| Crystal | System | Functional | Remark | Charge state stable throughout the band gap of amorphous Si3N4 [e] |
|---|---|---|---|---|
| N dangling bond (backed by two Si) with added H near the interface of SiO2 on Si3N4 (model 2) | at a depth of 0.9 Å in amorphous Si3N4 from interface 2 | r2SCAN meta-GGA | one site in one model; shallow levels aren't counted; a lower structure may be missing | 0.00 |